First-principles data

With ωB97M-V/SMD//B3LYP-D4, we obtain for the first transition state in the aqueous cleavage of the Si-O bond of Si(CH3)(OH)2-OSi(OH)3 (a cluster model of a low-k organosilicate) by HO2⁻ (keeping its O-O bond) (3 further explicit waters, etchant at 1 mol/L, associative path; at this point: Si-O forms) a WBI(Si–O_leaving) of 0.69, an IAO-derived charge of the silicon center of 1.81 e, a charge of the departing O atom in the intrinsic atomic orbital basis of -1.02 e and a bond order (Wiberg) of the nascent Si–O bond of 0.21.